formula & symmetry & functional & ħω_p (intraband, unscreened) [eV] & smallest principal Drude plasma energy ħω_p [eV] & lowest plasmon energy ħω_pl [eV] & solar absorptance at zero transmittance [%] & luminous transmittance of a 10 nm thick film [%] & hyperbolic bandwidth [eV] \\
\hline
Ti3NiRhIrGa3 & P-6 & r2SCAN & 1.47 & 0.89 & 14.05 & 43 & 16 & 0.00 \\